Calculated properties

AlGaZnHf (#47)
functional: r2SCAN meta-GGA
Hf 5d partial density of states at the Fermi level per eV per Hf atom: 0.48
Zn 3d partial density of states at the Fermi level per eV per Zn atom: 0.011
Ga 4s partial density of states at the Fermi level per eV per Ga atom: 0.015
Ga 4p partial density of states at the Fermi level per eV per Ga atom: 0.14
Al 3p partial density of states at the Fermi level per eV per Al atom: 0.13

Bi₂RhHf₆ (#189)
functional: r2SCAN meta-GGA
Hf 5d partial density of states at the Fermi level per eV per Hf atom: 0.64
Rh 4d partial density of states at the Fermi level per eV per Rh atom: 0.29
Bi 6s partial density of states at the Fermi level per eV per Bi atom: 0.005
Bi 6p partial density of states at the Fermi level per eV per Bi atom: 0.041

RhNi₂CaB (#123)
functional: r2SCAN meta-GGA
Ca 3d partial density of states at the Fermi level per eV per Ca atom: 0.019
Ni 3d partial density of states at the Fermi level per eV per Ni atom: 0.11
Rh 4d partial density of states at the Fermi level per eV per Rh atom: 0.074
B 2p partial density of states at the Fermi level per eV per B atom: 0.084

VCu₂Te₃ (#12)
functional: r2SCAN meta-GGA
Cu 3d partial density of states at the Fermi level per eV per Cu atom: 0.14
V 3d partial density of states at the Fermi level per eV per V atom: 0.45
Te 5s partial density of states at the Fermi level per eV per Te atom: 0.007
Te 5p partial density of states at the Fermi level per eV per Te atom: 0.31

GaLa₄Te₂Se (#10)
functional: r²SCAN+rVV10
La 5d partial density of states at the Fermi level per eV per La atom: 0.63
La 4f partial density of states at the Fermi level per eV per La atom: 0.11
Ga 4s partial density of states at the Fermi level per eV per Ga atom: 0.002
Ga 4p partial density of states at the Fermi level per eV per Ga atom: 0.59
Te 5s partial density of states at the Fermi level per eV per Te atom: 0.003
Te 5p partial density of states at the Fermi level per eV per Te atom: 0.094

Ni7As2Te (I4/mmm)
functional: r2SCAN meta-GGA
Ni 3d partial density of states at the Fermi level per eV per Ni atom: 0.68
As 4s partial density of states at the Fermi level per eV per As atom: 0.035
As 4p partial density of states at the Fermi level per eV per As atom: 0.36
Te 5s partial density of states at the Fermi level per eV per Te atom: 0.092
Te 5p partial density of states at the Fermi level per eV per Te atom: 0.35

AlCr₄Nb₅ (#123)
functional: r2SCAN meta-GGA
Nb 4d partial density of states at the Fermi level per eV per Nb atom: 0.44
Cr 3d partial density of states at the Fermi level per eV per Cr atom: 0.70
Al 3p partial density of states at the Fermi level per eV per Al atom: 0.13

InPtZr₂ (#123)
functional: r2SCAN meta-GGA
Zr 4d partial density of states at the Fermi level per eV per Zr atom: 0.96
Pt 5d partial density of states at the Fermi level per eV per Pt atom: 0.38
In 5s partial density of states at the Fermi level per eV per In atom: 0.016
In 5p partial density of states at the Fermi level per eV per In atom: 0.20

MgTiPtCu (F-43m)
functional: r2SCAN meta-GGA
Ti 3d partial density of states at the Fermi level per eV per Ti atom: 1.84
Pt 5d partial density of states at the Fermi level per eV per Pt atom: 0.23
Cu 3d partial density of states at the Fermi level per eV per Cu atom: 0.23

Y6AlSb2 (P-62m)
functional: r²SCAN+rVV10
Y 4d partial density of states at the Fermi level per eV per Y atom: 0.83
Al 3p partial density of states at the Fermi level per eV per Al atom: 0.22
Sb 5s partial density of states at the Fermi level per eV per Sb atom: 0.005
Sb 5p partial density of states at the Fermi level per eV per Sb atom: 0.076

Pd₃Y₂Ca₂ (#166)
functional: r2SCAN meta-GGA
Ca 3d partial density of states at the Fermi level per eV per Ca atom: 0.61
Y 4d partial density of states at the Fermi level per eV per Y atom: 1.16
Pd 4d partial density of states at the Fermi level per eV per Pd atom: 0.13

SnAu₆Sb (#139)
functional: r2SCAN meta-GGA
Au 5d partial density of states at the Fermi level per eV per Au atom: 0.051
Sn 5s partial density of states at the Fermi level per eV per Sn atom: 0.066
Sn 5p partial density of states at the Fermi level per eV per Sn atom: 0.25
Sb 5s partial density of states at the Fermi level per eV per Sb atom: 0.026
Sb 5p partial density of states at the Fermi level per eV per Sb atom: 0.31